Computed values

Q: What does DD-PBE0 on HSE06 geometries give for Ti on Sn's site in rutile SnO2 [P42/mnm] (charge +1, spin 1/2, about C2v symmetry, nucleus: Sn with 6 O at 2.02 to 2.20 Å, 2.2 Å from the atom with the most spin, mean of 2 alike) (remark: the isotropic part lacks core polarization)?
A: The isotropic component of the tin-119 hyperfine tensor is 109 MHz and the axial hyperfine parameter b(¹¹⁹Sn) in A∥ = a + 2b is 5.92 MHz.